DFT results

[DFT (PBEsol)] Rh2Ni (P-3m1): volume per atom = 12.6 Å³/atom
[PET-OMat-S (machine-learned potential)] BeCdSi2P4 (#82) (remark: without LO-TO splitting): highest-frequency Γ mode without LO–TO splitting = 517 1/cm
[DFT (PBE)] TaRuZn2 (Fm-3m): ρ = 11.70 g/cm3, mean nearest-neighbour distance = 2.669 Å, unit cell dimension a = 6.165 Å, mean Ta-site bond distance (CN = 8) = 2.669 Å
[DFT (PBE)] HfZr2Ge2O10 (#166): ρ = 7.049 g/cm3, mean nearest-neighbour distance = 2.124 Å, unit cell dimension a = 3.530 Å, cell parameter along the c axis = 43.62 Å, mean Ge-site bond distance (CN = 8) = 2.121 Å
[SevenNet-0 (machine-learned potential)] CdSiS3, 2D sheet (remark: doubtful: it includes the strain energy of another functional's geometry): enthalpy of formation = -0.27 eV atom⁻¹
[PET-OMat-S (machine-learned potential)] TiPdSi4 (#166): elastic constant C44 = 67.37 GPa
[PBE+D3(BJ)] BiSbGa2Te6 (#6), -2.25% uniaxial strain along [010]: DOS within ~0.2 eV of E_F = 0.366 states/eV per atom, E(ε) − E(0) = 2.648 meV atom⁻¹, axial stress under uniaxial loading (tensile positive) = -1.316 GPa
[r2SCAN meta-GGA] SiGeN2O (#9), +2% uniaxial strain along [100]: electron effective mass m* = 0.41 m₀
[PET-MAD-S 1.6+D3(BJ) (machine-learned potential)] TiSnSe4 (#156), +1% biaxial strain in the (0001) plane: E(ε) − E(0) = 2.119 meV atom⁻¹, mean in-plane stress (negative in compression) = 1.364 GPa
[DFT-LDA] Zn2SSe (#156), +1.6% biaxial strain in the (0001) plane: directionally averaged hole effective mass (harmonic mean) = 0.329 m₀
[MACE-MPA-0 (machine-learned potential)] Ga2Al3P4As (#160) (remark: without LO-TO splitting): highest-frequency Γ mode without LO–TO splitting = 439 1/cm
[DFT (PBEsol)] Pb2SSe (#12), +1% biaxial strain in the (001) plane: E(ε) − E(0) = 1.686 meV atom⁻¹, mean in-plane stress (negative in compression) = 1.025 GPa
[HSE06@PBE] Mg2PbZn3Te6 (#156), on the lattice of Mg2HgZn3Te6: calculated smallest direct gap = 1.669 eV
[PET-OMAD-S (machine-learned potential)] Ga2AlNAs2 (P3m1): volume per atom = 18.6 Å³/atom
[r2SCAN+D3(BJ)] hcp Mg (P63/mmc) (remark: doubtful): Fermi velocity averaged over the Fermi surface = 9.176 10⁵ m/s
[DFT (PBE)] HfZr3C2N2 (Cm), +0.75% biaxial strain in the (100) plane: volume per atom = 12.6 Å³/atom